DFT results

1. aqueous cleavage of the Si-O bond of SiF3-OSi(CH3)3 (a cluster model of a silylated oxide or low-k film) by water (helped by H3PO4), 1 M etchant, 3 more waters treated explicitly, associative channel: PBE0-D3(BJ)/SMD//B3LYP-D4 (remark: this method missed its lab check; in ωB97M-V/SMD it lies below a neighboring minimum, so is no barrier from that side) Gibbs energy of the second transition state relative to the separated reactants (H transfer, 25 °C) 22.8 kJ/mol
2. HfO2 in Pca21, interstitial H next to interstitial O, charge 0, spin 1/2, about C1 symmetry, nucleus: O with 1 O at 2.05 Å and 3 Hf at 2.09 to 2.22 Å, 2.05 Å from the atom with the most spin: r²SCAN on HSE06 geometries (remark: this charge is never the stable one; the electron may be partly the host's own) quadrupole coupling eQVzz/h of ¹⁷O -5.36 MHz, net spin on the atom (in its Voronoi cell) 0.412 electrons